{"formula": "Pb7Ge5O16", "sg": "Pm, monoclinic", "xc": "DFT (PBEsol)", "energy of mixing from Pb3O4 and Ge3O4 in the P42/mbc structure [meV/atom]": 155.5}